DFT results

Al$_{2}$O$_{3}$ on the As-terminated (001) face of In$_{0.5}$Ga$_{0.5}$As, O atom (bonded to 3 Al at 1.77 to 1.87 Å; 2.7 Å from the defect's centre; 2.2 Å into the amorphous Al2O3 from the interface) at an O vacancy with added F (charge +1; 0.9 Å into the amorphous Al2O3 from the interface) in a stack by PBEsol ΔSCF on HSE06 geometries (remark: atoms' shifts narrowly missed their lab check; one small model of the interface; the alloy is an ordered stand-in) => O 1s core-level shift relative to the same atom in the defect-free structure 0.84 eV, O 1s initial-state shift referenced to the same atom without the defect 0.98 eV, final-state component of the O 1s CLS vs. the same atom in the defect-free cell -0.14 eV
a-InZnO (In:Zn = 2:1), O atom (neighbours Zn at 1.88 Å (which has 4 O), Zn at 2.01 Å (5 O), In at 2.12 Å (6 O); 2.95 Å from the defect) at an O vacancy (charge +2; the missing O was bonded to 2 In and 1 Zn; nearest metals In at 2.1 Å, Zn at 2.4 Å, In at 3.0 Å, Zn at 3.0 Å and In at 3.2 Å) by LAK ΔSCF on r2SCAN geometries (remark: not checked against measurements; a learned potential made the glass; includes a lasting rearrangement of the glass; without the cell's charged background, about 0.2 eV higher per unit of positive charge) => O 1s XPS binding energy shift vs. the mean over O atoms in the defect-free film -0.97 eV
clean Si(111) 2×2, adatom/rest-atom reconstructed, O atom (bonded to C, and to Si of the surface; accepting an H bond from O) of intact adsorbed acetylacetone (enol), surface coverage 0.65 nm⁻² by HSE06 ΔSCF on r2SCAN+rVV10 geometries (remark: not checked against measurements; the real surface's full reconstruction is left out; at best metastable, as a reacted form is lower) => O 1s binding energy minus that of O bonded to C in gaseous acetylacetone -0.53 eV
nitrided SiO$_{2}$ on Si$_{0.75}$Ge$_{0.25}$(110) biaxially strained to Si, O atom (bonded to 2 Si at 1.61 to 1.68 Å with an angle of 148°; 3.4 Å from the defect's centre; 0.5 Å into the amorphous SiO2 from the interface) at a Si dangling bond (backed by two Si and one Ge) (charge -1; 0.6 Å into the Si0.75Ge0.25 from the interface) in a stack by PBEsol ΔSCF on HSE06 geometries (remark: atoms' shifts narrowly missed their lab check; one small model of the interface) => O 1s core-electron binding energy shift (ΔCEBE), zeroed at the interior average of the amorphous SiO$_{2}$ film without the defect -1.19 eV, O 1s initial-state shift with respect to the average binding energy in the interior of the amorphous SiO$_{2}$ without the defect -0.19 eV, O 1s final-state shift, referenced to the mean peak position in the interior of the pristine amorphous SiO$_{2}$ -1.00 eV
amorphous In-Ga-Zn oxide (In:Ga:Zn = 3:1:2), O atom (neighbours Ga at 1.85 Å (which has 4 O), Zn at 1.95 Å (5 O), Zn at 2.08 Å (5 O), Zn at 2.43 Å (4 O); 2.82 Å from the defect) at an O vacancy holding two H (charge 0; as two H on metals; the missing O was bonded to 2 In, 1 Ga and 1 Zn; nearest metals In at 2.0 Å, In at 2.2 Å, Ga at 2.3 Å, Zn at 2.8 Å and Ga at 3.3 Å) by LAK ΔSCF on r2SCAN geometries (remark: not checked against measurements; a learned potential made the glass; includes a lasting rearrangement of the glass) => O 1s XPS binding energy shift vs. the mean over O atoms in the defect-free film 0.14 eV
SiO$_{2}$ on (001) silicon, O atom (bonded to 2 Si at 1.64 Å with an angle of 154°; 3.8 Å from the defect's centre; 0.3 Å into the Si from the interface) at a Si dangling bond (backed by three Si, a model of the Pb1 centre) with added S (charge -1; at the interface) in a stack by HSE06 ΔSCF (remark: atoms' shifts narrowly missed their lab check; one small model of the interface; includes this model's interface dipole) => O 1s core-electron binding energy shift (ΔCEBE), zeroed at the interior average of the amorphous SiO$_{2}$ film without the defect -1.84 eV
bixbyite In2O3 (Ia-3), Zr on In's site next to interstitial F, charge 0, on the In site with 6 O at 2.13 to 2.23 Å, atom: O with 1 Zr at 2.07 Å, 3 In at 2.08 to 2.61 Å and 1 F at 2.39 Å, 2.1 Å from the defect by PBEsol ΔSCF on r2SCAN geometries (remark: such values missed their lab check) => O 1s core-level binding energy shift from the defect-free crystal -0.38 eV
bare MgO (100) substrate, O atom (bonded to C; O-C 1.14 Å; one of 2 alike) of intact adsorbed Mo(CO)6, surface coverage 0.71 nm⁻² by r2SCAN ΔSCF on r2SCAN+rVV10 geometries (remark: not checked against measurements; a bond of the surface opens) => shift in O 1s binding energy from O bonded to C in gaseous hexacarbonylmolybdenum -1.81 eV, initial-state part of the O 1s shift (relative to O bonded to C in gaseous hexacarbonylmolybdenum) -1.00 eV, final-state (screening) part of the O 1s shift (relative to O bonded to C in gaseous hexacarbonylmolybdenum) -0.81 eV
fluorinated anatase TiO2(101), with 5.2 terminal F and 5.2 bridging F per nm², O atom (bonded to H and C, and to Ti of the surface; donating an H bond to F) of intact adsorbed EtOH, coverage 0.86 per nm² by r2SCAN ΔSCF on r2SCAN+rVV10 geometries (remark: not checked against measurements) => O 1s CLS vs. O bonded to H and C in gas-phase ethanol 0.84 eV, initial-state part of the O 1s shift (relative to O bonded to H and C in gaseous EtOH) 3.09 eV, final-state (screening) part of the O 1s shift (relative to O bonded to H and C in gaseous EtOH) -2.25 eV
hydroxylated hexagonal La$_{2}$O$_{3}$(0001) surface at a coverage of 10.0 OH nm⁻², O atom (in CH4AlO; bonded to H and Al, and to La of the surface; accepting 2 H bonds from O) of the adsorbed product of the step O-AlMe2* + H2O → O-AlMe(OH)* + CH4 (earlier: AlMe3 monomer binds at O-H and loses Me as CH4), surface coverage 0.83 nm⁻² by PBEsol ΔSCF on r2SCAN+rVV10 geometries (remark: not checked against measurements; one of several forms of this termination; the surface is metastable, as it has a lower form; the product may have lower forms; a little less sure, as it converged slowly) => ΔBE(O 1s) vs. gas-phase H$_{2}$O (reference O bonded to 2 H) -3.99 eV
HfSiO4 (I41/amd), Si on Hf's site next to a vacancy of O, charge +2, atom: O with 2 Si at 1.66 to 1.76 Å and 1 Hf at 2.32 Å, 4.3 Å from the defect by PBEsol ΔSCF on r2SCAN geometries (remark: such values missed their lab check) => O 1s core-level binding energy shift from the defect-free crystal 1.49 eV
structural model 2 of GeO$_{2}$ on (001)-oriented Ge, O atom (bonded to 2 Ge at 1.72 to 1.81 Å with an angle of 117°; 2.5 Å from the defect's centre; 3.2 Å into the amorphous GeO2 from the interface) at an O dangling bond (backed by one Ge) (charge -1; 4.4 Å into the amorphous GeO2 from the interface) in a stack by r2SCAN ΔSCF on HSE06 geometries (remark: atoms' shifts narrowly missed their lab check; one small model of the interface) => O 1s core-electron binding energy shift (ΔCEBE), zeroed at the interior average of the amorphous GeO$_{2}$ film without the defect -1.60 eV
AlN(10-10) fully covered with Al-NH$_{2}$ and N-H groups (one NH$_{2}$ per top Al, one H per top N), O atom (bonded to Mo; accepting an H bond from N; one of 2 alike) of intact adsorbed MoO2Cl2, surface coverage 1.08 nm⁻² by HSE06 ΔSCF on r2SCAN+rVV10 geometries (remark: not checked against measurements; less sure, as electrons probably drifted into a level that the hole pulls down) => chemical shift ΔE$_{b}$ of the oxygen 1s binding energy relative to oxygen bonded to molybdenum in MoO$_{2}$Cl$_{2}$ vapour -3.69 eV
a-Ga$_{2}$O$_{3}$, O atom (neighbours Ga at 1.87 Å (which has 4 O), Ga at 1.94 Å (6 O), Ga at 1.94 Å (3 O); 2.71 Å from the defect) at interstitial H (charge -1; as H on metal; nearest metals Ga at 1.5 Å, Ga at 2.6 Å, Ga at 3.4 Å, Ga at 3.4 Å and Ga at 3.5 Å) by r2SCAN ΔSCF (remark: not checked against measurements; a learned potential made the glass; usually not the lowest form at this charge; without the cell's charged background, about 0.2 eV higher per unit of positive charge) => O 1s XPS binding energy shift vs. the mean over O atoms in the defect-free film -0.12 eV
amorphous Al2O3 on amorphous InGaZn4O7, O atom (bonded to 1 H at 0.96 Å and 3 In at 2.20 to 2.40 Å; bonded to the added H; 2.5 Å into the amorphous InGaZn4O7 from the interface) at interstitial H (charge +1; 2.1 Å into the amorphous InGaZn4O7 from the interface) in a stack by PBEsol ΔSCF on HSE06 geometries (remark: atoms' shifts narrowly missed their lab check; one small model of the interface) => O 1s core-level shift relative to the same atom in the defect-free structure 2.47 eV, O 1s initial-state shift referenced to the same atom without the defect 1.63 eV, final-state component of the O 1s CLS vs. the same atom in the defect-free cell 0.84 eV
SiO$_{2}$ on polar 4H-SiC surfaces, O atom (bonded to 1 H at 1.02 Å and 2 Si at 1.76 to 1.81 Å; bonded to the added H; 2.7 Å into the amorphous SiO2 from the interface at the Si face (0001) of 4H-SiC) at an O vacancy with added 2 H (charge +2; 1.2 Å into the amorphous SiO2 from the interface at the Si face (0001) of 4H-SiC) in a stack by PBEsol ΔSCF on HSE06 geometries (remark: atoms' shifts narrowly missed their lab check; one small model of the interface; the passivant doesn't stay bonded at the defect) => O 1s core-electron binding energy shift (ΔCEBE), zeroed at the interior average of the amorphous SiO$_{2}$ film without the defect 2.39 eV, O 1s initial-state shift with respect to the average binding energy in the interior of the amorphous SiO$_{2}$ without the defect 2.90 eV, O 1s final-state shift, referenced to the mean peak position in the interior of the pristine amorphous SiO$_{2}$ -0.51 eV
amorphous In-Ga oxide (In:Ga = 3:1), O atom (neighbours Ga at 2.04 Å (which has 5 O), In at 2.15 Å (6 O), In at 2.18 Å (6 O), In at 2.22 Å (6 O)), defect-free, quenched sample 5 by r2SCAN ΔSCF (remark: not checked against measurements; a learned potential made the glass) => O 1s XPS binding energy shift vs. the mean over O atoms in the defect-free film 0.23 eV
HfO$_{2}$ on SiO$_{2}$/Si(001), O atom (bonded to 1 Si at 1.66 Å and 2 Hf at 2.11 to 2.28 Å; 4.7 Å from the defect's centre; 0.4 Å into the amorphous SiO2 from the SiO2/HfO2 interface nearest the channel's upper face) at an O vacancy (charge 0; 0.5 Å into the amorphous SiO2 from the SiO2/HfO2 interface nearest the channel's upper face) in a stack by r2SCAN ΔSCF on HSE06 geometries (remark: atoms' shifts narrowly missed their lab check; one small model of the interface; a final state kept from drawing electrons into an empty level) => ΔE$_{B}$(O 1s) relative to the average inside the defect-free amorphous SiO$_{2}$ on the upper channel surface -0.13 eV
Al$_{2}$O$_{3}$ film on the GaN(0001) substrate, O atom (bonded to 3 Al at 1.81 to 1.95 Å; 2.6 Å from the defect's centre; 3.1 Å into the amorphous Al2O3 from the interface at the Ga face (0001) of GaN) at an O vacancy (charge 0; 1.1 Å into the amorphous Al2O3 from the interface at the Ga face (0001) of GaN) in a stack by PBEsol ΔSCF on HSE06 geometries (remark: atoms' shifts narrowly missed their lab check; one small model of the interface; the glass has partly ordered) => O 1s core-level shift relative to the same atom in the defect-free structure 0.09 eV, O 1s initial-state shift referenced to the same atom without the defect 0.26 eV, final-state component of the O 1s CLS vs. the same atom in the defect-free cell -0.17 eV
bilayer of a-ZrO$_{2}$ on top of a-SiO$_{2}$, O atom (bonded to 2 Si at 1.71 to 1.76 Å and 1 Zr at 2.17 Å; 1.5 Å from the defect's centre; 0.7 Å into the amorphous SiO2 from the interface) at an O vacancy (charge +2; 0.3 Å into the amorphous ZrO2 from the interface) in a stack by r2SCAN ΔSCF on HSE06 geometries (remark: atoms' shifts narrowly missed their lab check; one small model of the interface; includes a wider rearrangement of the stack; atoms move off their sites; includes this model's interface dipole) => O 1s core-electron binding energy shift (ΔCEBE), zeroed at the interior average of the amorphous ZrO$_{2}$ film without the defect 3.68 eV
amorphous indium gallium zinc oxide with an atomic ratio of In:Ga:Zn = 2:1:3, O atom (neighbours Zn at 1.92 Å (which has 4 O), Zn at 2.00 Å (4 O), Zn at 2.16 Å (4 O), In at 2.16 Å (5 O); 2.33 Å from the defect) at an O vacancy holding one H (charge +1; as H on metal; the missing O was bonded to 3 In and 1 Zn; nearest metals In at 2.0 Å, Zn at 2.3 Å, In at 2.4 Å, In at 2.5 Å and Zn at 2.8 Å) by r2SCAN ΔSCF (remark: not checked against measurements; a learned potential made the glass; without the cell's charged background, about 0.2 eV higher per unit of positive charge) => O 1s XPS binding energy shift vs. the mean over O atoms in the defect-free film -0.33 eV
monoclinic hafnium oxide, Sc$_{\mathrm{Hf}}$-Sc$_{\mathrm{Hf}}$, charge 0, atom: O with 1 O at 1.49 Å, 2 Hf at 2.20 Å and 1 Sc at 2.26 Å, 2.3 Å from the defect by PBEsol ΔSCF on r2SCAN geometries (remark: such values missed their lab check; less sure, as charge may have moved towards the hole) => oxygen 1s core-electron binding energy minus its value at the same site in the defect-free lattice 2.68 eV, O 1s core-level shift with respect to the site-averaged pristine bulk value 2.44 eV
a-InZnO (In:Zn = 1:2), O atom (neighbours Zn at 2.00 Å (which has 4 O), Zn at 2.05 Å (4 O), In at 2.20 Å (6 O), In at 2.22 Å (5 O)), melt-quench model no. 7, without defects by r2SCAN ΔSCF (remark: not checked against measurements; a learned potential made the glass) => O 1s XPS binding energy shift vs. the mean over O atoms in the defect-free film -0.23 eV
Hf$_{0.5}$Zr$_{0.5}$O$_{2}$ (orthorhombic, (100) orientation) on SiO$_{2}$ (amorphous), O atom (bonded to 1 Si at 1.64 Å, 1 Hf at 2.15 Å and 1 Zr at 2.21 Å; 3.0 Å from the defect's centre; 0.1 Å into the orthorhombic Hf0.5Zr0.5O2 from the interface) at an O vacancy with added F (charge +1; 0.7 Å into the orthorhombic Hf0.5Zr0.5O2 from the interface) in a stack by r2SCAN ΔSCF on HSE06 geometries (remark: atoms' shifts narrowly missed their lab check; one small model of the interface; the alloy is an ordered stand-in) => O 1s CLS referenced to the mean line inside the orthorhombic Hf$_{0.5}$Zr$_{0.5}$O$_{2}$ without the defect 0.84 eV